{"formula": "zinc arsenide (ZnAs)", "sg": "Pbca", "case": "P(As) defect, in the growth that favours it most", "xc": "r²SCAN with HSE06 band edges", "formation energy with Fermi level in mid gap [eV]": 0.15}
{"formula": "TiAs2O7", "sg": "C2/c", "case": "F on O's site, site 8f at 0.11 0.18 0.13, in the growth that favours it most", "xc": "r²SCAN with HSE06 band edges", "formation energy with Fermi level in mid gap [eV]": 0.24}
{"formula": "Cd3S2Te", "sg": "Fdd2", "case": "Va(Te) defect, in the growth that favours it most", "xc": "r²SCAN+rVV10 with HSE06 band edges", "remark": "further charges may be stable", "formation energy with Fermi level in mid gap [eV]": 1.35}
{"formula": "rubidium gold bromide (RbAuBr4)", "sg": "P21/c", "case": "Au(i) defect, in equilibrium with the phases into which the crystal would decompose", "xc": "r²SCAN+rVV10 with HSE06 band edges", "remark": "further charges may be stable", "formation energy with Fermi level in mid gap [eV]": 0.83}
{"formula": "zinc vanadium nitride (Zn2VN3)", "sg": "Cmc21", "case": "Ni(Zn) defect, in equilibrium with the phases into which the crystal would decompose", "xc": "r²SCAN with HSE06 band edges", "remark": "further charges may be stable", "formation energy with Fermi level in mid gap [eV]": 2.43}
{"formula": "Sr3Ga4O9", "sg": "P-1", "case": "Si on Ga's site, site 2i at 0.25 0.75 0.44, in the growth that favours it most", "xc": "r²SCAN with HSE06 band edges", "formation energy with Fermi level in mid gap [eV]": -0.57}
{"formula": "Ga4SbAs3", "sg": "P-43m", "case": "Mg on Ga's site, in the growth that favours it most", "xc": "r²SCAN+rVV10 with HSE06 band edges", "formation energy with Fermi level in mid gap [eV]": 0.62}
{"formula": "FNa5Nd4O16Si4", "sg": "I-4", "case": "Va(Na) defect, site 2a at 0 0 0, in the growth that favours it most", "xc": "r²SCAN with HSE06 band edges", "remark": "further charges may be stable", "formation energy with Fermi level in mid gap [eV]": -0.13}
{"formula": "MgZnSe2", "sg": "R3m", "case": "Se vacancy, site 3a at 0 0 0.13, in the growth that favours it most", "xc": "r²SCAN+rVV10 with HSE06 band edges", "remark": "further charges may be stable", "formation energy with Fermi level in mid gap [eV]": 1.94}
{"formula": "copper mercury aluminum selenide (CuHg2AlSe4)", "sg": "I-4", "case": "Mg(Al) defect, in the growth that favours it most", "xc": "r²SCAN+rVV10 with HSE06 band edges", "formation energy with Fermi level in mid gap [eV]": 0.58}
{"formula": "VRuAs", "sg": "F-43m", "case": "As vacancy, in the growth that favours it most", "xc": "r²SCAN with HSE06 band edges", "formation energy with Fermi level in mid gap [eV]": 3.82}
{"formula": "BaSiO3", "sg": "P212121", "case": "N on O's site, site 4a at 0.18 0.28 0.54, in the growth that favours it most", "xc": "r²SCAN with HSE06 band edges", "formation energy with Fermi level in mid gap [eV]": 1.54}